First-principles data

When the reaction N2H4* → 2 NH2* on Rh(111) precovered with 1.3 hfac per nm² (1.57 nm² cell, hfac: hexafluoroacetylacetonate) is calculated with harmonic transition-state theory on r²SCAN+rVV10//rev-vdW-DF2 (remark: the same calculation in rev-vdW-DF2 missed its lab check on clean surfaces' barriers; the slab's lower magnetic state isn't used), the lg(k_fwd/s⁻¹) at 200 °C is 7.4, the lg(k_fwd/s⁻¹) at 300 °C is 8.5, the lg(k_fwd/s⁻¹) at 400 °C is 9.3 and the log10 of the site-normalized backward rate constant in s⁻¹ at unit coverages, 300 °C is -3.2.
We ran harmonic transition-state theory on RPBE//rev-vdW-DF2 on the reaction TaI5* → TaI4* + I* on Al-terminated Al3Ta(110) precovered with 17.2 Al per nm² (1.4 nm² cell) (remark: the surface itself rearranges; may be too fast, as any rise to the separated fragments isn't counted) and found that its lg(k_fwd/s⁻¹) at 200 °C is 11.0, its lg(k_fwd/s⁻¹) at 300 °C is 11.2 and its lg(k_fwd/s⁻¹) at 400 °C is 11.4.
When the reaction Ru(MeCp)2* → Ru(MeCp)* + (MeCp)* on Ru(0001) precovered with 7.5 CO per nm² (in-plane cell area 1.59 nm²) is calculated with harmonic transition-state theory on RPBE//rev-vdW-DF2 (remark: may be too fast, as any rise to the separated fragments isn't counted; the reactant is unbound in this method, so this means little), the lg(k_fwd/s⁻¹) at 200 °C is -1.7, the lg(k_fwd/s⁻¹) at 300 °C is 0.8 and the lg(k_fwd/s⁻¹) at 400 °C is 2.6.
When Si₂H₆* splitting into 2 SiH₃* on Si-terminated NiSi₂(111) precovered with 15.6 Si per nm² (in-plane cell area 1.15 nm²) is calculated with harmonic transition-state theory on optB88-vdW//rev-vdW-DF2 (remark: the same calculation in rev-vdW-DF2 missed its lab check on clean surfaces' barriers), the lg(k_fwd/s⁻¹) at 200 °C is -0.9, the lg(k_fwd/s⁻¹) at 300 °C is 1.2, the lg(k_fwd/s⁻¹) at 400 °C is 2.8 and the log10 of the probability of reaction per surface impingement from the gas at 300 °C is -10.6.
When the reaction AlH(iPr-amd)* → Al(iPr-amd)* + H* on Al/Cu-terminated θ-CuAl2(101) (iPr-amd: N,N'-diisopropylacetamidinate) is calculated with harmonic transition-state theory on r²SCAN+rVV10//rev-vdW-DF2 (remark: the same calculation in rev-vdW-DF2 missed its lab check on barriers), the lg(k_fwd/s⁻¹) at 200 °C is 11.0, the lg(k_fwd/s⁻¹) at 300 °C is 11.4, the lg(k_fwd/s⁻¹) at 400 °C is 11.6 and the log10 of the site-normalized backward rate constant in s⁻¹ at unit coverages, 300 °C is 10.3.
When the reaction AlCpCl* → AlCl* + (Cp)* on Al-terminated D023-ZrAl3(110) is calculated with harmonic transition-state theory on r²SCAN+rVV10//rev-vdW-DF2 (remark: the same calculation in rev-vdW-DF2 missed its lab check on barriers), the lg(k_fwd/s⁻¹) at 200 °C is 8.9, the lg(k_fwd/s⁻¹) at 300 °C is 9.5, the lg(k_fwd/s⁻¹) at 400 °C is 9.9 and the log10 of the site-normalized backward rate constant in s⁻¹ at unit coverages, 300 °C is 10.7.
When the reaction Ir(acac)3* → Ir(acac)2* + acac* on Ir(111) precovered with 7.4 Si per nm² (1.61 nm² cell, acac: acetylacetonate) is calculated with harmonic transition-state theory on r²SCAN+rVV10//rev-vdW-DF2 (remark: the same calculation in rev-vdW-DF2 missed its lab check on clean surfaces' barriers; DFT didn't follow the whole path; may be too fast, as any rise to the separated fragments isn't counted), the lg(k_fwd/s⁻¹) at 200 °C is -1.8, the lg(k_fwd/s⁻¹) at 300 °C is 0.9, the lg(k_fwd/s⁻¹) at 400 °C is 2.9 and the log10 of the probability of reaction per surface impingement from the gas at 300 °C is 0.0.
We ran harmonic transition-state theory on optB88-vdW//rev-vdW-DF2 on the reaction SiH3CH3* → SiH2CH3* + H* on Si-terminated TaSi2(10-12) precovered with 7.9 CH3O per nm² (1.53 nm² cell) (remark: the same calculation in rev-vdW-DF2 missed its lab check on clean surfaces' barriers; the surface itself rearranges; the layer rearranges into a lower form than its reference; an adsorbed state may be short-lived; it may split as it lands; the layer has a lower arrangement that the search missed; counts from the reactant's rearranged layer; the top may be too high, as its layer is in a higher form than the reactant's; the search may have missed a lower arrangement of the layer; may include a further rebuilding of the surface; the barrier may be far too high, as the top wasn't joined to the reactant; no saddle, as the path falls straight to the products) and found that its lg(k_fwd/s⁻¹) at 200 °C is 3.4, its lg(k_fwd/s⁻¹) at 300 °C is 4.5 and its lg(k_fwd/s⁻¹) at 400 °C is 5.2.
We ran harmonic transition-state theory on optB88-vdW//rev-vdW-DF2 on the reaction step from Al(CH₃)₂* and MoO₂I₂* to Al(CH₃)₂I* and MoO₂I* on the Mo(111) facet (remark: the same calculation in rev-vdW-DF2 missed its lab check on barriers; a bond is so stretched that an adsorbate may be little more than its pieces; the barrier may be far too high, as the path may not begin at the reactant's lowest pose; the path's real top is probably higher; only an estimate, as no saddle converged) and found that its log10 of the forward rate coefficient in s⁻¹ per surface site at 200 °C, for unit coverages of the reactants is -4.1, its log10 of the forward rate coefficient in s⁻¹ per surface site at 300 °C, for unit coverages of the reactants is -1.3 and its log10 of the forward rate coefficient in s⁻¹ per surface site at 400 °C, for unit coverages of the reactants is 0.7.
When the reaction Al(EtCp)Cl2* → Al(EtCp)Cl* + Cl* on Al-terminated Ni2Al3(10-11) is calculated with harmonic transition-state theory on r²SCAN+rVV10//rev-vdW-DF2 (remark: the same calculation in rev-vdW-DF2 missed its lab check on barriers), the lg(k_fwd/s⁻¹) at 200 °C is 9.4, the lg(k_fwd/s⁻¹) at 300 °C is 9.7, the lg(k_fwd/s⁻¹) at 400 °C is 10.0, the log10 of the site-normalized backward rate constant in s⁻¹ at unit coverages, 300 °C is 8.9 and the log10 of the probability of reaction per surface impingement from the gas at 300 °C is 0.0.
We ran harmonic transition-state theory on r²SCAN+rVV10//rev-vdW-DF2 on SiI₂CH₂CHCH₂_ad → CH₂CHCH₂_ad + SiI₂_ad on NiSi(010) (Ni/Si-term., b < a < c) (remark: the same calculation in rev-vdW-DF2 missed its lab check on barriers; further bonds break past the saddle) and found that its lg(k_fwd/s⁻¹) at 200 °C is -3.8, its lg(k_fwd/s⁻¹) at 300 °C is -0.7, its lg(k_fwd/s⁻¹) at 400 °C is 1.5 and its log10 of the site-normalized backward rate constant in s⁻¹ at unit coverages, 300 °C is -1.8.
We ran harmonic transition-state theory on optB88-vdW//rev-vdW-DF2 on the reaction Ni(EtCp)2* → Ni(EtCp)* + (EtCp)* on Al/Ni-terminated NiAl(110) precovered with 1.8 CH3CH(CH2)CH3 per nm² (in-plane cell area 1.64 nm²) (remark: the same calculation in rev-vdW-DF2 missed its lab check on clean surfaces' barriers; DFT didn't follow the whole path; may be too fast, as any rise to the separated fragments isn't counted) and found that its lg(k_fwd/s⁻¹) at 200 °C is 4.4, its lg(k_fwd/s⁻¹) at 300 °C is 5.9, its lg(k_fwd/s⁻¹) at 400 °C is 7.0 and its log10 of the unblocked reaction probability per gas-surface encounter at 300 °C (no blocking by the layer) is -1.4.
When the CoCl* → Co* + Cl* step on the (110) surface of CoSi₂ with mixed Co/Si termination is calculated with harmonic transition-state theory on optB88-vdW//rev-vdW-DF2 (remark: the same calculation in rev-vdW-DF2 missed its lab check on barriers), the lg(k_fwd/s⁻¹) at 200 °C is 12.3, the lg(k_fwd/s⁻¹) at 300 °C is 12.3, the lg(k_fwd/s⁻¹) at 400 °C is 12.3 and the log10 of the site-normalized backward rate constant in s⁻¹ at unit coverages, 300 °C is 8.1.
We ran harmonic transition-state theory on RPBE//rev-vdW-DF2 on the reaction SiH3CH3* → SiH2CH3* + H* on Si-terminated Mo3Si(110) precovered with 17.7 F per nm² (1.35 nm² cell) (remark: the surface itself rearranges; the layer rearranges into a higher form than its reference, and a lower one may exist; the reactant is unbound in this method, so this means little) and found that its lg(k_fwd/s⁻¹) at 200 °C is -22.2, its lg(k_fwd/s⁻¹) at 300 °C is -16.4 and its lg(k_fwd/s⁻¹) at 400 °C is -12.3.
We ran harmonic transition-state theory on r²SCAN+rVV10//rev-vdW-DF2 on H loss from AlH(CH₃)₂* to give Al(CH₃)₂* and H* on the Al-terminated (100) facet of RuAl already carrying 14.9 Al adatoms per nm² (in-plane cell area 1.07 nm²) (remark: the same calculation in rev-vdW-DF2 missed its lab check on clean surfaces' barriers; the barrier may be too high, as the path starts above the reactants' lowest state; the layer is metastable) and found that its lg(k_fwd/s⁻¹) at 200 °C is 9.2, its lg(k_fwd/s⁻¹) at 300 °C is 9.8, its lg(k_fwd/s⁻¹) at 400 °C is 10.2, its log10 of the site-normalized backward rate constant in s⁻¹ at unit coverages, 300 °C is 10.7 and its log10 of the probability of reaction per surface impingement from the gas at 300 °C is 0.0.
We ran harmonic transition-state theory on rev-vdW-DF2 on the dissociation of adsorbed CHCCHCC into adsorbed CHCC and CHC on mixed Al/Ir-terminated IrAl(110) precovered with 15.6 aluminum atoms per nm² (in-plane cell area 1.02 nm²) (remark: this method missed its lab check on clean surfaces' barriers; the surface itself rearranges; the barrier may be too high, as the path starts above the reactants' lowest state) and found that its lg(k_fwd/s⁻¹) at 200 °C is -3.8, its lg(k_fwd/s⁻¹) at 300 °C is -0.7 and its lg(k_fwd/s⁻¹) at 400 °C is 1.4.
When the dissociation of adsorbed Hf(NH₂)Br₄ into adsorbed Hf(NH)Br₄ and H on the Hf/N-terminated HfN(100) surface is calculated with harmonic transition-state theory on optB88-vdW//rev-vdW-DF2 (remark: the same calculation in rev-vdW-DF2 missed its lab check on barriers), the lg(k_fwd/s⁻¹) at 200 °C is -0.7, the lg(k_fwd/s⁻¹) at 300 °C is 1.7, the lg(k_fwd/s⁻¹) at 400 °C is 3.3 and the log10 of the site-normalized backward rate constant in s⁻¹ at unit coverages, 300 °C is -3.2.
We ran harmonic transition-state theory on r²SCAN+rVV10//rev-vdW-DF2 on SiH₃N(CH₃)₂(ads) → SiH₂N(CH₃)₂(ads) + H(ads) on C54 TiSi₂(111) (Si termination, C₆H₆ precoverage 1.7 nm⁻²) (in-plane cell area 1.82 nm²) (remark: the same calculation in rev-vdW-DF2 missed its lab check on clean surfaces' barriers; may be too fast, as any rise to the separated fragments isn't counted) and found that its lg(k_fwd/s⁻¹) at 200 °C is 12.5, its lg(k_fwd/s⁻¹) at 300 °C is 12.6 and its lg(k_fwd/s⁻¹) at 400 °C is 12.7.
When the reaction Al(C2H5)(Cp)* → Al(C2H5)* + (Cp)* on Al/Cu-terminated η2-CuAl(001) (axes b < c < a) is calculated with harmonic transition-state theory on optB88-vdW//rev-vdW-DF2 (remark: the same calculation in rev-vdW-DF2 missed its lab check on barriers), the lg(k_fwd/s⁻¹) at 200 °C is 12.3, the lg(k_fwd/s⁻¹) at 300 °C is 12.3, the lg(k_fwd/s⁻¹) at 400 °C is 12.3 and the log10 of the site-normalized backward rate constant in s⁻¹ at unit coverages, 300 °C is 8.0.
We ran harmonic transition-state theory on r²SCAN+rVV10//rev-vdW-DF2 on the reaction Pt(CH2CHCH2)2* → Pt(CH2CHCH2)* + CH2CHCH2* on Si-terminated PtSi(011) (axes b < a < c) precovered with 5.7 Cl per nm² (1.58 nm² cell) (remark: the same calculation in rev-vdW-DF2 missed its lab check on clean surfaces' barriers; the saddle is mainly another motion than the bond's breaking; may be too fast, as any rise to the separated fragments isn't counted) and found that its lg(k_fwd/s⁻¹) at 200 °C is 8.0, its lg(k_fwd/s⁻¹) at 300 °C is 8.9, its lg(k_fwd/s⁻¹) at 400 °C is 9.6 and its log10 of the unblocked reaction probability per gas-surface encounter at 300 °C (no blocking by the layer) is -3.3.
When the reaction Mo(cyclo[CCHCHCHCH])(Cp)* → Mo(Cp)* + cyclo[CCHCHCHCH]* on Mo/N-terminated β-Mo2N(001) is calculated with harmonic transition-state theory on RPBE//rev-vdW-DF2 (remark: an adsorbate's ring lies on the surface, and has nearly left its metal; the saddle has no imaginary mode on a rigid slab; the barrier may be too low, as DFT didn't follow the whole path; the barrier may be far too high, as the path may not begin at the reactant's lowest pose), the lg(k_fwd/s⁻¹) at 200 °C is 1.5, the lg(k_fwd/s⁻¹) at 300 °C is 3.7 and the lg(k_fwd/s⁻¹) at 400 °C is 5.2.
We ran harmonic transition-state theory on optB88-vdW//rev-vdW-DF2 on Mo(CH₃NCH₂)* dissociation to Mo* + CH₃NCH₂* over Si-terminated Mo₅Si₃(110) (remark: the same calculation in rev-vdW-DF2 missed its lab check on barriers) and found that its lg(k_fwd/s⁻¹) at 200 °C is -3.0, its lg(k_fwd/s⁻¹) at 300 °C is -0.2, its lg(k_fwd/s⁻¹) at 400 °C is 1.8 and its log10 of the site-normalized backward rate constant in s⁻¹ at unit coverages, 300 °C is 0.3.
We ran harmonic transition-state theory on RPBE//rev-vdW-DF2 on the SiH₃Cl* → SiH₂Cl* + H* step on Co/Si-terminated CoSi(100) carrying 0.6 preadsorbed 1,4-diisopropyl-1,4-diazabutadiene (iPr-dad) ligands per nm² (1.56 nm² cell, iPr-dad: 1,4-diisopropyl-1,4-diazabutadiene) (remark: it may split as it lands) and found that its lg(k_fwd/s⁻¹) at 200 °C is 10.3, its lg(k_fwd/s⁻¹) at 300 °C is 10.9 and its lg(k_fwd/s⁻¹) at 400 °C is 11.3.
When the reaction SiH3CH3* → CH3* + SiH3* on Ru/Si-terminated CsCl-type RuSi(110) precovered with 13.4 O per nm² (in-plane cell area 0.97 nm²) is calculated with harmonic transition-state theory on r²SCAN+rVV10//rev-vdW-DF2 (remark: the same calculation in rev-vdW-DF2 missed its lab check on clean surfaces' barriers; the surface itself rearranges; the layer rearranges into a lower form than its reference; it may split as it lands; the layer has a lower arrangement that the search missed; counts from the reactant's rearranged layer; the top may be too high, as its layer is in a higher form than the reactant's; may include a further rebuilding of the surface), the lg(k_fwd/s⁻¹) at 200 °C is -30.9, the lg(k_fwd/s⁻¹) at 300 °C is -23.7 and the lg(k_fwd/s⁻¹) at 400 °C is -18.6.
We ran harmonic transition-state theory on optB88-vdW//rev-vdW-DF2 on the reaction Si3H8* + Cl* → SiH3SiH2SiH2* + HCl* on Ni-terminated δ-Ni2Si(100) (axes b < a < c) precovered with 5.7 Cl per nm² (1.05 nm² cell) (remark: the same calculation in rev-vdW-DF2 missed its lab check on clean surfaces' barriers; an adsorbed state may be short-lived; it may split as it lands; the barrier may be too high, as the path starts above the reactants' lowest state; the layer rearranges into a higher form than its reference, and a lower one may exist; close to its periodic image, so may depend on the cell's size) and found that its log10 of the forward rate coefficient in s⁻¹ per surface site at 200 °C, for unit coverages of the reactants is -4.4, its log10 of the forward rate coefficient in s⁻¹ per surface site at 300 °C, for unit coverages of the reactants is -1.5 and its log10 of the forward rate coefficient in s⁻¹ per surface site at 400 °C, for unit coverages of the reactants is 0.5.
We ran harmonic transition-state theory on rev-vdW-DF2 on the reaction Rh(CH2CHCH2)(CO)2* → Rh(CH2CHCH2)(CO)* + CO* on Si-terminated MnP-type RhSi(011) (axes b < a < c) precovered with 7.6 Cl per nm² (in-plane cell area 1.58 nm²) (remark: this method missed its lab check on clean surfaces' barriers; the layer rearranges into a higher form than its reference, and a lower one may exist; may be too fast, as any rise to the separated fragments isn't counted) and found that its lg(k_fwd/s⁻¹) at 200 °C is 11.8, its lg(k_fwd/s⁻¹) at 300 °C is 12.2, its lg(k_fwd/s⁻¹) at 400 °C is 12.5 and its log10 of the unblocked reaction probability per gas-surface encounter at 300 °C (no blocking by the layer) is 0.0.
When H transfer to the surface, SiHOC(CF₃)(CHC(CF₃)(O))* → SiOC(CF₃)(CHC(CF₃)(O))* + H*, on Cu(111) is calculated with harmonic transition-state theory on RPBE//rev-vdW-DF2 (remark: a lower path, on which other bonds change too, may exist), the lg(k_fwd/s⁻¹) at 200 °C is 8.3, the lg(k_fwd/s⁻¹) at 300 °C is 9.2, the lg(k_fwd/s⁻¹) at 400 °C is 9.9 and the log10 of the site-normalized backward rate constant in s⁻¹ at unit coverages, 300 °C is 9.7.
We ran harmonic transition-state theory on RPBE//rev-vdW-DF2 on the surface reaction RhCl(CO)₂* + H* → Rh(CO)₂* + HCl* on an Al/Rh-terminated RhAl(110) slab precovered with 11.9 H adatoms per nm² (in-plane cell area 1.01 nm²) (remark: may be too fast, as any rise to the separated fragments isn't counted) and found that its log10 of the forward rate coefficient in s⁻¹ per surface site at 200 °C, for unit coverages of the reactants is 1.0, its log10 of the forward rate coefficient in s⁻¹ per surface site at 300 °C, for unit coverages of the reactants is 3.3 and its log10 of the forward rate coefficient in s⁻¹ per surface site at 400 °C, for unit coverages of the reactants is 4.9.
When the reaction Ni(tmeda)Cl2* → Ni(CH3N(CH3)CH2CHN(CH3)CH3)Cl2* + H* on Ni(111) (tmeda: tetramethylethylenediamine) is calculated with harmonic transition-state theory on optB88-vdW//rev-vdW-DF2 (remark: the same calculation in rev-vdW-DF2 missed its lab check on barriers; the barrier may be far too high, as the path may not begin at the reactant's lowest pose; it probably has a faster way to split; only an estimate, as no saddle converged), the lg(k_fwd/s⁻¹) at 200 °C is -2.9, the lg(k_fwd/s⁻¹) at 300 °C is -0.2, the lg(k_fwd/s⁻¹) at 400 °C is 1.7, the log10 of the site-normalized backward rate constant in s⁻¹ at unit coverages, 300 °C is -6.2 and the log10 of the probability of reaction per surface impingement from the gas at 300 °C is 0.0.